HSE06 on r2SCAN geometries predicts that an In atom (neighbours O at 2.07, 2.11, 2.15, 2.15 and 2.29 Å; H at 2.01 Å; nearest metal Ga at 3.00 Å; 2.01 Å from the defect) at an O vacancy holding one H (charge 0; as H on metal; the missing O was bonded to 2 In, 1 Ga and 1 Zn; nearest metals Zn at 1.6 Å, In at 2.1 Å, In at 2.7 Å, Ga at 3.2 Å and Zn at 3.5 Å) in amorphous InGaZnO4 of low density (5.53 g/cm³) (remark: not checked against measurements; a learned potential made the glass; this method's Ga and In couplings were 30 to 70% too small in two measured radicals; the isotropic part lacks core polarization; this form is never the stable one in HSE06) has an isotropic ¹¹⁵In hyperfine coupling of 287 MHz, a principal ¹¹⁵In hyperfine value (smallest in size) of 265 MHz, a principal ¹¹⁵In hyperfine value (middle in size) of 267 MHz and a principal ¹¹⁵In hyperfine value (largest in size) of 328 MHz.